{"compound": "Ag2Mg", "space_group": "Fd-3m, cubic", "system": "lattice parameters set to MgCu2 values", "method": "GGA-PBEsol", "mean distance to the nearest neighbour [Å]": 2.596, "mean distance from the Ag site to its 6 nearest neighbours [Å]": 2.455}
{"compound": "SnSi2C3", "space_group": "Cm", "system": "on the lattice of GeSi2C3", "method": "GGA-PBEsol", "mean distance to the nearest neighbour [Å]": 1.762, "mean distance from the Sn site to its first shell of neighbours [Å]": 2.531}
{"compound": "WMo3N4", "space_group": "P-6m2", "system": "+3% uniaxial strain along [1-100], other dimensions held", "method": "LDA", "mean distance to the nearest neighbour [Å]": 2.146, "shortest distance from W to its first shell of neighbours [Å]": 2.126, "longest distance from W to its first shell of neighbours [Å]": 2.146}
{"compound": "Ge2W", "space_group": "I4/mmm, tetragonal", "system": "under biaxial strain of +1% in the (100) plane, other dimensions fixed", "method": "GGA-PBEsol", "mean distance to the nearest neighbour [Å]": 2.693, "shortest distance from W to its first shell of neighbours [Å]": 2.706, "longest distance from W to its first shell of neighbours [Å]": 2.796}
{"compound": "CdI2", "system": "isolated sheet, in-plane strain: +1%, biaxial", "method": "GGA-PBEsol", "mean distance to the nearest neighbour [Å]": 2.985, "height between the outermost atoms [Å]": 3.373, "shortest distance from Cd to its first shell of neighbours [Å]": 2.985, "longest distance from Cd to its first shell of neighbours [Å]": 2.985}
{"compound": "GeS4Sb2", "system": "isolated sheet, uniaxial strain of -1.2% in the sheet plane, transverse to the shortest primitive vector", "method": "rev-vdW-DF2", "mean distance to the nearest neighbour [Å]": 2.644, "height between the outermost atoms [Å]": 10.11, "shortest distance from S to its first shell of neighbours [Å]": 2.490, "longest distance from S to its first shell of neighbours [Å]": 2.885, "transverse strain in the plane [%]": 0.349}
{"compound": "Ir2Si2Zn", "space_group": "P-3m1, trigonal", "system": "under biaxial strain of +1.5% in the (0001) plane, other dimensions fixed", "method": "GGA-PBE", "mean distance to the nearest neighbour [Å]": 2.437, "shortest distance from Ir to its first shell of neighbours [Å]": 2.394, "longest distance from Ir to its first shell of neighbours [Å]": 2.609}
{"compound": "FeNiO4", "system": "isolated sheet", "method": "GGA-PBEsol", "mean distance to the nearest neighbour [Å]": 1.864, "height between the outermost atoms [Å]": 1.916, "lattice constant a [Å]": 2.790, "lattice constant b [Å]": 4.862, "mean distance from the Ni site to its 6 nearest neighbours [Å]": 1.873}